Task: estimate the ωB97X-D3(BJ) result for the reactant complex of the gas-phase protolysis MoO2Br2 + N2H4 → MoO2(NH2NH)Br + HBr (singlet).
Answer: entropy relative to the separated reactants at 298 K and 1 bar -166.6 J/(mol K) and Hirshfeld partial charge summed over the first reactant's atoms -0.28 e

Task: estimate the ωB97X-D3(BJ) result for the product complex of the gas-phase ligand exchange CuCl + Al(N(CH3)2)3 → Cu(N(CH3)2) + Al(N(CH3)2)2Cl (singlet).
Answer: entropy relative to the separated reactants at 298 K and 1 bar -169.7 J/(mol K), bond length d_Cu–N of the additional bond between the two reacting species 2.02 Å, Cu-N Mayer bond order (extra bond between the reactants) 0.53 and Hirshfeld partial charge summed over the first reactant's atoms 0.14 e

Q: What does ωB97X-D3(BJ) give for the reactant-side complex (gas-phase protolysis, HfCl4 + H2O2 → Hf(OOH)Cl3 + HCl) (singlet)?
A: The entropy relative to the separated reactants at 298 K and 1 bar is -143.2 J/(mol K) and the Hirshfeld partial charge summed over the first reactant's atoms is -0.16 e.

Q: What does ωB97X-D3(BJ) give for an intermediate in the gas-phase protonolysis reaction MoO2I2 + N2H4 → MoO2(NH2NH)I + HI (singlet, whose only reacting bonds are the old H-N and the new Mo-N)?
A: The entropy relative to the separated reactants at 298 K and 1 bar is -163.9 J/(mol K), the bond length d_I–H of the additional bond between the two reacting species is 2.29 Å, the I-H Mayer bond order (extra bond between the reactants) is 0.30 and the Hirshfeld partial charge summed over the first reactant's atoms is -0.38 e.

Task: estimate the ωB97X-D3(BJ) result for the reactant complex of the gas-phase reaction HfCp2Cl2 + cyclo[OSiH2OSiH2] → Hf(OSiH2OSiH2Cl)Cp2Cl (singlet; second reactant: a molecular model of a siloxane ring of two Si; surface modeled: silica).
Answer: entropy relative to the separated reactants at 298 K and 1 bar -174.3 J/(mol K), bond length d_Cl–Si of the additional bond between the two reacting species 2.75 Å, Cl-Si Mayer bond order (extra bond between the reactants) 0.26 and Hirshfeld partial charge summed over the first reactant's atoms 0.10 e

Task: estimate the ωB97X-D3(BJ) result for the product complex of the gas-phase reaction Ru(cyclo[CHCHCHCHN])(EtCp) + SiH(NH2)3 → RuH(cyclo[CHCHCHCHN]) + Si(NH2)3(cyclo[C(CH2CH3)CHCHCHCH]) (singlet; second reactant: a molecular model of a hydride on nitride; surface modeled: silicon nitride).
Answer: entropy relative to the separated reactants at 298 K and 1 bar -195.3 J/(mol K) and Hirshfeld partial charge summed over the first reactant's atoms 0.00 e

Q: What does ωB97X-D3(BJ) give for the pre-reaction complex of the gas-phase oxidative addition Ru(CO)3 + HCl → RuHCl(CO)3 (singlet)?
A: The entropy relative to the separated reactants at 298 K and 1 bar is -128.2 J/(mol K) and the Hirshfeld partial charge summed over the first reactant's atoms is -0.21 e.

Task: estimate the ωB97X-D3(BJ) result for the reactant complex of the gas-phase reaction C6H5NH2 + cyclo[OSiH2OSiH2OSiH2OSiH2] → C6H5NHSiH2OSiH2OSiH2OSiH2OH (singlet; second reactant: a molecular model of a siloxane ring of four Si; surface modeled: silica).
Answer: entropy relative to the separated reactants at 298 K and 1 bar -182.7 J/(mol K) and Hirshfeld partial charge summed over the first reactant's atoms 0.13 e

Q: What does ωB97X-D3(BJ) give for the pre-reaction complex of the gas-phase ligand exchange SnCl4 + Al(C2H5)3 → Sn(C2H5)Cl3 + Al(C2H5)2Cl (singlet)?
A: The entropy relative to the separated reactants at 298 K and 1 bar is -164.5 J/(mol K) and the Hirshfeld partial charge summed over the first reactant's atoms is 0.22 e.

Q: What does ωB97X-D3(BJ) give for the reactant complex of the gas-phase abstraction Pt(CH3)2(cod) + CH3 → Pt(CH2)(CH3)(cod) + CH4 (doublet; cod: 1,5-cyclooctadiene)?
A: The entropy relative to the separated reactants at 298 K and 1 bar is -149.7 J/(mol K), the bond length d_Pt–C of the additional bond between the two reacting species is 2.18 Å, the Pt-C Mayer bond order (extra bond between the reactants) is 0.84, the Hirshfeld partial charge summed over the first reactant's atoms is 0.13 e and the net spin population (α − β) on the first reactant moiety is 0.70.

Q: What does ωB97X-D3(BJ) give for the reactant-side complex (gas-phase protolysis, RhCl(CO)2 + H2O2 → Rh(OOH)(CO)2 + HCl) (singlet)?
A: The entropy relative to the separated reactants at 298 K and 1 bar is -166.5 J/(mol K) and the Hirshfeld partial charge summed over the first reactant's atoms is -0.10 e.

Q: What does ωB97X-D3(BJ) give for the reactant complex of the gas-phase oxidative addition Ir(acac)(CO) + H2 → IrH2(acac)(CO) (singlet; acac: acetylacetonate)?
A: The entropy relative to the separated reactants at 298 K and 1 bar is -74.9 J/(mol K) and the Hirshfeld partial charge summed over the first reactant's atoms is 0.02 e.

Task: estimate the ωB97X-D3(BJ) result for the reactant complex of the gas-phase reaction HfI4 + HOSiH2OSiH2OH → Hf(OSiH2OSiH2OH)I3 + HI (singlet; path: proton relay through the neighboring OH; second reactant: a molecular model of a pair of neighbouring silanols; surface modeled: silica).
Answer: entropy relative to the separated reactants at 298 K and 1 bar -206.2 J/(mol K), bond length d_Hf–O of the additional bond between the two reacting species 2.32 Å, Hf-O Mayer bond order (extra bond between the reactants) 0.37 and Hirshfeld partial charge summed over the first reactant's atoms -0.26 e

Q: What does ωB97X-D3(BJ) give for the intermediate complex on the reactant side of the transition state for the gas-phase insertion MoOCl4 + SiCl2 → MoO(SiCl3)Cl3 (singlet)?
A: The entropy relative to the separated reactants at 298 K and 1 bar is -162.2 J/(mol K), the bond length d_Mo–Cl of the additional bond between the two reacting species is 2.75 Å, the Mo-Cl Mayer bond order (extra bond between the reactants) is 0.43 and the Hirshfeld partial charge summed over the first reactant's atoms is 0.13 e.

Q: What does ωB97X-D3(BJ) give for the initial complex formed by MoCl4 and SiHCl3 en route to Mo(SiCl3)Cl3 and HCl via gas-phase silylation (triplet)?
A: The entropy relative to the separated reactants at 298 K and 1 bar is -149.6 J/(mol K), the bond length d_Mo–Cl of the additional bond between the two reacting species is 2.74 Å, the Mo-Cl Mayer bond order (extra bond between the reactants) is 0.31, the Hirshfeld partial charge summed over the first reactant's atoms is -0.12 e and the net spin population (α − β) on the first reactant moiety is 1.98.

Task: estimate the ωB97X-D3(BJ) result for the product adduct in the gas-phase ligand-exchange reaction of IrF6 with Al(CH3)3 to give Ir(CH3)F5 and Al(CH3)2F (quartet).
Answer: entropy relative to the separated reactants at 298 K and 1 bar -112.6 J/(mol K), F–Al bond length for the shorter additional bond between the two reactants 1.77 Å, Mayer BO (F-Al, shorter additional reactant–reactant bond) 0.72, F–Al bond length for the longer additional bond between the two reactants 1.92 Å, F-Al Mayer bond index for the longer of the additional bonds between the reactant fragments 0.47 and Hirshfeld partial charge summed over the first reactant's atoms -0.51 e